Calculations on Pd26Al27 (space group Pm-3m) with r²SCAN yield a magnetization M of 0.00 μB per atom.
With r²SCAN, we obtain for Ti2AlSi3 (space group Amm2) a magnetization M of 0.00 μB per atom.
Calculations on Ba3O(OH)4 (space group P-3m1) with optB86b-vdW yield a magnetization M of 0.00 μB per atom.
With r2SCAN+rVV10, we obtain for Zn2PCl (space group I-42d) a magnetization M of 0.00 μB per atom.
Calculations on Al₂BaSi₂ (space group Pnma, #62) with r²SCAN yield a magnetization M of 0.00 μB per atom.
With r2SCAN+rVV10, we obtain for MnP-type RhSb a magnetization M of 0.00 μB per atom.
Calculations on PtSr₂ (space group R-3m, #166) with PBEsol yield a magnetization M of 0.00 μB per atom.
Calculations on TlSb(BO3)2 (space group R-3) with PBEsol yield a magnetization M of 0.00 μB per atom.
Calculations on Al₂ZnGeO₆ (space group R3, #146) with r²SCAN yield a magnetization M of 0.00 μB per atom.
Calculations on Cs2PtP2 (space group Cmcm) with r2SCAN+rVV10 yield a magnetization M of 0.00 μB per atom.
With r²SCAN, we obtain for CdPd₂Li (space group P4/mmm, #123) a magnetization M of 0.00 μB per atom.
Calculations on ErS (space group Fm-3m) with r²SCAN (remark: 4f moments left out) yield a magnetization M of 0.00 μB per atom.
With r²SCAN, we obtain for Sc₂Hg₄O₅ (space group C2/m, #12) a magnetization M of 0.00 μB per atom.
With r²SCAN, we obtain for Ti₂ZrS₆ (space group C2/m, #12) a magnetization M of 0.00 μB per atom.
With r²SCAN, we obtain for In₂Y₅As (space group Cmcm, #63) a magnetization M of 0.00 μB per atom.
With PBEsol, we obtain for TlPt₂ (space group P6/mmm, #191) a magnetization M of 0.00 μB per atom.
Calculations on Pb₂RaCl₆ (space group Immm, #71) with r2SCAN+rVV10 yield a magnetization M of 0.00 μB per atom.
Calculations on V2S5 (space group C2/m) with r²SCAN (remark: the magnetic order is undecided) yield a magnetization M of 0.00 μB per atom.
With HSE06, we obtain for SnO (space group Pbca, #61) a magnetization M of 0.00 μB per atom.
With vdW-DF-cx, we obtain for Ge₅Te₄I₂ (space group P-3m1, #164) a magnetization M of 0.00 μB per atom.
Calculations on AuKS₂ (space group P4/mbm, #127) with r²SCAN yield a magnetization M of 0.00 μB per atom.
Calculations on LuLi₂ON (space group P3m1, #156) with r²SCAN yield a magnetization M of 0.00 μB per atom.
With r2SCAN+rVV10, we obtain for ZnSrBr₄ (space group I4₁/a, #88) a magnetization M of 0.00 μB per atom.
Calculations on ZnAg₂Cl₄ (space group I-42m, #121) with r2SCAN+rVV10 yield a magnetization M of 0.00 μB per atom.
Calculations on SnCdF₄ (space group Aem2, #39) with r2SCAN+rVV10 yield a magnetization M of 0.00 μB per atom.
With r²SCAN, we obtain for Bi₂TlRbS₄ (space group R-3m, #166) a magnetization M of 0.00 μB per atom.
With r²SCAN, we obtain for CuPdFe₂ (space group I4/mmm, #139) a magnetization M of 1.60 μB per atom.
Calculations on Nb6SiTe (space group Pm-3) with r²SCAN yield a magnetization M of 0.00 μB per atom.
Calculations on Cu₃O₄ (space group Pm-3n, #223) with r2SCAN+rVV10 yield a magnetization M of 0.00 μB per atom.
Calculations on Rb2AuScI6 (space group Fm-3m) with r2SCAN+rVV10 yield a magnetization M of 0.00 μB per atom.
Calculations on 2H-LiTaS2 (space group P63/mmc) with r²SCAN yield a magnetization M of 0.00 μB per atom.
With r2SCAN+rVV10, we obtain for Al₃Ga₂K₂F₁₃ (space group C2/m, #12) a magnetization M of 0.00 μB per atom.